Calculated properties

YMoN3 (C2/c), (001) surface, 5.8 Å film / HSE06 hybrid DFT / calculated smallest direct gap 2.479 eV